## gaseous AlMe(NH2), name: amido(methyl)aluminium
binary-encounter-Bethe (BEB) theory on G0W0 levels//ωB97X-D3(BJ) results
remark: not checked against measurements
electron energy at the peak of the ionization cross section: 64 eV

## gaseous AsEt2, name: diethylarsenic
binary-encounter-Bethe (BEB) theory on G0W0 levels//ωB97X-D3(BJ) results
remark: not checked against measurements
electron energy at the peak of the ionization cross section: 66 eV

## gaseous GaMe(OH)2, name: dihydroxo(methyl)gallium
binary-encounter-Bethe (BEB) theory on G0W0 levels//ωB97X-D3(BJ) results
remark: not checked against measurements
electron energy at the peak of the ionization cross section: 87 eV

## gaseous GaMe(nBu), name: butyl(methyl)gallium
binary-encounter-Bethe (BEB) theory on G0W0 levels//ωB97X-D3(BJ) results
remark: not checked against measurements
electron energy at the peak of the ionization cross section: 70 eV

## gaseous (SiMe2O)3, name: hexamethylcyclotrisiloxane
binary-encounter-Bethe (BEB) theory on G0W0 levels//ωB97X-D3(BJ) results
remark: not checked against measurements
electron energy at the peak of the ionization cross section: 75 eV

## gaseous P(NMe2)2, name: bis(dimethylamido)phosphorus
binary-encounter-Bethe (BEB) theory on G0W0 levels//ωB97X-D3(BJ) results
remark: not checked against measurements
electron energy at the peak of the ionization cross section: 70 eV

## gaseous SiH(NEt2)2, name: bis(diethylamido)hydridosilicon
binary-encounter-Bethe (BEB) theory on G0W0 levels//ωB97X-D3(BJ) results
remark: not checked against measurements
electron energy at the peak of the ionization cross section: 71 eV

## gaseous GaCl2, name: gallium dichloride
binary-encounter-Bethe (BEB) theory on G0W0 levels//ωB97X-D3(BJ) results
remark: not checked against measurements
electron energy at the peak of the ionization cross section: 69 eV

## gaseous BCl(NH2), name: amidochloroboron
binary-encounter-Bethe (BEB) theory on G0W0 levels//ωB97X-D3(BJ) results
remark: not checked against measurements
electron energy at the peak of the ionization cross section: 70 eV

## gaseous ZnI, name: zinc monoiodide
binary-encounter-Bethe (BEB) theory on G0W0 levels//ωB97X-D3(BJ) results
remark: not checked against measurements
electron energy at the peak of the ionization cross section: 56 eV

## gaseous SiH2Cl2, name: dichlorosilane (DCS)
binary-encounter-Bethe (BEB) theory on G0W0 levels//ωB97X-D3(BJ) results
remark: not checked against measurements
electron energy at the peak of the ionization cross section: 67 eV

## gaseous AsH2(SiMe3), name: (trimethylsilyl)arsine
binary-encounter-Bethe (BEB) theory on G0W0 levels//ωB97X-D3(BJ) results
remark: not checked against measurements
electron energy at the peak of the ionization cross section: 64 eV